Computed values

MoTaW4 (space group Cmmm) by hybrid DFT (HSE06) => average DOS within approximately ±0.2 eV of the Fermi level 0.281 states/eV per atom
InGa2BAs4 (space group R3m), -0.8% biaxial strain in the (0001) plane by DFT (r2SCAN) => calculated energy band gap 0.0 eV
barium copper arsenide (BaCu4As2) (space group Cmmm) by DFT (LDA) => calculated energy band gap 0.0 eV
Ag-Cu-Al compound AgCu2Al (space group I4/mmm) by EAM (force field) => lowest optical-branch frequency at the BZ center (negative for an imaginary mode) 142.2 cm-1
potassium barium oxide (K2BaO2) (space group P-3m1) by BEEF-vdW (remark: without LO-TO splitting) => highest phonon wavenumber at q = 0 (without LO–TO splitting) 331 cm-1
yttrium indium copper oxide (Y2InCu3O6) (space group C2/m) by SOGGA => orientationally averaged electronic relative permittivity ε_r,∞ 5.251, zero-frequency electronic refractive index (directional average) 2.292
palladium copper silver oxide (Pd3CuAg2O6) (space group P2/m), fixed Pd3Ag2AuO6 cell by DFT (PBEsol) => average DOS within approximately ±0.4 eV of the Fermi level 0.457 states/eV per atom
hawleyite (CdS), shear strain of +4.5% between the [110] and [001] directions by DFT (LDA) => calculated energy band gap 0.7 eV [observed: unstrained CdS (sphalerite, F-43m): band gap = 2.4 eV]